- orthorhombic PtAu4Ag(110) slab (No. 36), 8.4 Å slab: hybrid DFT (HSE06) (remark: doubtful) density of states within about 0.2 eV of the Fermi level 0.346 states/eV per atom
- tetragonal Nb6WRh(100) slab (No. 139), 11.4 Å slab: DFT (r2SCAN) density of states within about 0.2 eV of the Fermi level 0.968 states/eV per atom
- hexagonal La2Cu3Ga6(10-10) slab (No. 189), 19.7 Å slab: r2SCAN+SOC density of states within about 0.2 eV of the Fermi level 0.562 states/eV per atom
- LaPd4Sn6, (001)-cut slab, thickness ≈ 10 Å, indices referred to the ordered cell: N12 (remark: doubtful) density of states within about 0.2 eV of the Fermi level 0.435 states/eV per atom
- rhombohedral SrNiAl2(11-20) slab (No. 160), 10.5 Å slab: hybrid DFT (HSE06) (remark: doubtful) density of states within about 0.2 eV of the Fermi level 0.413 states/eV per atom
- ScAu4 (I4/m), (001) surface, 6.0 Å film: hybrid DFT (HSE06) (remark: doubtful) density of states within about 0.2 eV of the Fermi level 0.328 states/eV per atom
- tetragonal Ta5Fe (No. 123): r2SCAN+rVV10 density of states within about 0.2 eV of the Fermi level 0.852 states/eV per atom, spin polarisation near the Fermi level 6.52 %, largest spin moment on one atom 1.707 μB
- monoclinic Sc2CuGa2 (No. 12): DFT (PBEsol) density of states within about 0.2 eV of the Fermi level 0.662 states/eV per atom, shear modulus (Hill average) 53.44 GPa, Young's modulus (Hill average) 135.2 GPa, Poisson's ratio (Hill average) 0.266, longitudinal speed of sound in a polycrystal 5.475 km/s, transverse speed of sound in a polycrystal 3.094 km/s
- tetragonal IrPtGe4(110) slab (No. 141), 6.3 Å slab: hybrid DFT (HSE06) density of states within about 0.2 eV of the Fermi level 0.451 states/eV per atom
- YTaN2 (R-3m), (10-10) surface, 3.7 Å film: r2SCAN+SOC (remark: doubtful) density of states within about 0.2 eV of the Fermi level 0.359 states/eV per atom
- Co2PtNi2Al5, (101)-cut slab, thickness ≈ 8 Å, indices referred to the ordered cell: DFT (PBEsol) density of states within about 0.2 eV of the Fermi level 0.622 states/eV per atom, spin polarisation near the Fermi level -16.19 %, largest spin moment on one atom 1.061 μB
- hexagonal MgCuSb(10-10) slab (No. 186), 15.0 Å slab: r2SCAN+SOC density of states within about 0.2 eV of the Fermi level 0.155 states/eV per atom